First-principles data

the aqueous conversion of [RuO2F(OH)(H2O)] (trigonal bipyramidal, triplet) to [RuOF(OH)3] (trigonal bipyramidal, singlet), balanced by liquid water; ωB97M-V/SMD//B3LYP-D4 with 12 explicit outer waters and a learned potential's vibrations (remark: not checked against measurements; unsure by about 10 kJ/mol); change in standard Gibbs free energy at 25 °C 39.0 kJ/mol
a-SiO2 with 4.1 OH/nm², etch step (*O)2Si(OH)2 + HF(g) + H2O(g) → (*O)2SiF(OH) + H2O(g) + H2O(g) (HF replacing OH, with H2O as the proton's relay), four-coordinate silicon site, initial bond distances to oxygen 1.60, 1.63, 1.64 and 1.64 Å, 1.45 nm² cell; transition-state theory on ωB97M-V//r2SCAN+rVV10 with a CCSD(T) cluster correction (remark: r2SCAN+rVV10 missed its lab check on barriers; one patch of a glass that a learned potential made; one site of one small amorphous model; the products lie above the transition state; the surface is metastable, as it has a lower form); log10 k (k in s⁻¹) at 25 °C, starting from the adsorbed state -1.2; log10 k (k in s⁻¹) at 250 °C, starting from the adsorbed state 4.1; log10 k (k in s⁻¹) at 600 °C, starting from the adsorbed state 6.8